Simulation summary

crystal  system  method  remark  Zn 1s binding energy shift in the initial-state approximation, relative to the Zn mean in the pristine film [eV]  initial-state ΔBE(Zn 1s) vs. the same atom without the defect [eV]
amorphous phase of In-Ga-Zn-O with 1:3:6 cation stoichiometry  Zn atom (bonded to 3 O; 2.91 Å from the defect) at interstitial H (charge -1; as a hydroxyl; nearest metals Zn at 2.4 Å, Zn at 2.5 Å, Ga at 2.8 Å, Ga at 2.9 Å and Zn at 2.9 Å)  r²SCAN  not checked against measurements; a learned potential made the glass; it may ionize in a larger cell; metals trap two of the electrons, and in HSE06 such forms are almost never as stable as charge +1; without the cell's charged background, about 0.2 eV higher per unit of positive charge; with the core hole its sign may differ  0.71  0.23
non-crystalline InGaZnO4 formed by cooling at 270 kelvin per picosecond  Zn atom (bonded to 4 O; 3.18 Å from the defect) at interstitial H (charge -1; as H on metal; nearest metals In at 1.8 Å, In at 1.9 Å, In at 2.6 Å, Zn at 3.2 Å and In at 3.6 Å)  r²SCAN  not checked against measurements; a learned potential made the glass; usually not the lowest form at this charge; without the cell's charged background, about 0.2 eV higher per unit of positive charge; with the core hole its sign may differ  0.34  -0.06
amorphous ternary oxide containing indium and zinc in a mole ratio of 1 to 3  Zn atom (neighbours O at 1.92, 1.94 and 1.94 Å; H at 1.64 Å; nearest metal Zn at 2.68 Å; 1.64 Å from the defect) at an O vacancy holding one H (charge -1; as H on metal; the missing O was bonded to 1 In and 3 Zn; nearest metals Zn at 1.5 Å, Zn at 1.8 Å, In at 2.0 Å, Zn at 2.5 Å and Zn at 3.1 Å)  r²SCAN  not checked against measurements; a learned potential made the glass; it may ionize in a larger cell; metals trap two of the electrons, and in HSE06 such forms are almost never as stable as charge +1; without the cell's charged background, about 0.2 eV higher per unit of positive charge; with the core hole its sign may differ  0.46  0.77
amorphous In-Zn oxide (In:Zn = 1:5)  Zn atom (bonded to 4 O; 3.90 Å from the defect) (the higher in shift of 2 such) at interstitial H (charge -1; as H on metal; nearest metals Zn at 1.6 Å, Zn at 1.7 Å, Zn at 2.4 Å, Zn at 2.6 Å and Zn at 3.1 Å)  r²SCAN  not checked against measurements; a learned potential made the glass; usually not the lowest form at this charge; without the cell's charged background, about 0.2 eV higher per unit of positive charge; with the core hole its sign may differ  0.14  -0.15